Computed values

formula & symmetry & theory & shear modulus [GPa] & Young's modulus [GPa] \\
\hline
rhombohedral PtSnS4 & R-3m & r2SCAN+rVV10 & 27 & 68 \\
orthorhombic CsInBiSb3 & Pnma & r2SCAN+rVV10 & 13 & 34 \\
In2S3 & I41/amd & DFT (r2SCAN) & 22 & 59 \\
trigonal Li15Al2N2 & P3m1 & DFT (PBEsol) & 11 & 29 \\
Sc2Si3O9 & P-1 & DFT (r2SCAN) & 71 & 184 \\
tetragonal AgMg4V3O12 & I-42d & DFT (r2SCAN) & 54 & 141 \\
hexagonal SrAlSn & P-6m2 & DFT (r2SCAN) & 29 & 71 \\
orthorhombic YMg5Rh & Cmcm & DFT (PBEsol) & 27 & 69 \\
K3In3Ge12Si8 & Pm-3n & DFT (r2SCAN) & 41 & 100 \\
triclinic CsAg3Hg2SnAs4Te2Se10 & P1 & r2SCAN+rVV10 & 9 & 24 \\
trigonal GaAl2C & P3m1 & DFT (r2SCAN) & 66 & 166 \\
tetragonal CuAlTe2 (copper aluminum ditelluride) & I-42d & DFT (r2SCAN) & 27 & 70 \\
rhombohedral AsTe3 & R-3m & r2SCAN+rVV10 & 12 & 34 \\
triclinic Ba2Te7O16 & P1 & DFT (r2SCAN) & 12 & 31 \\
orthorhombic Ti3Ru2OsP3 & Amm2 & r2SCAN+rVV10 & 114 & 297 \\
orthorhombic LaRh2B2 & Fddd & DFT (r2SCAN) & 50 & 137 \\
trigonal Li2UP2 & P-3m1 & r2SCAN+rVV10 & 44 & 106 \\
Na3C4S & P3m1 & r2SCAN+rVV10 & 32 & 80 \\
Ti12Ir3Si & Fm-3 & DFT (PBEsol) & 40 & 112 \\
hexagonal YGaSi & P-6m2 & DFT (r2SCAN) & 52 & 132 \\
CsIr3Te8 & P-1 & DFT (r2SCAN) & 15 & 38 \\
NbGaAl4 & P6322 & DFT (r2SCAN) & 57.1 & 147 \\
Zn2Ga2O5 & Imm2 & DFT (r2SCAN) & 29 & 79 \\
hexagonal Tc6NiSn & P-6m2 & DFT (PBEsol) & 61 & 171 \\
ZnGeTe2 & P3m1 & r2SCAN+rVV10 & 24 & 61 \\
orthorhombic SiS2 (silicon disulfide) & Pna21 & DFT (r2SCAN) & 24 & 56 \\
rhombohedral Ca4SnTe5 & R-3m & r2SCAN+rVV10 & 27 & 67 \\
tetragonal CuHg2AlS4 & I-4 & DFT (r2SCAN) & 24 & 64 \\
trigonal ZnIn4Se5 & P-3m1 & DFT (r2SCAN) & 12 & 30 \\
pilsenite (Bi4Te3) & - & r2SCAN+D4 & 20 & 51 \\
trigonal Hg3As2S6 & P-3 & r2SCAN+rVV10 & 9 & 22 \\
trigonal NaMg2Bi2 & P-3m1 & r2SCAN+rVV10 & 5.3 & 14.8 \\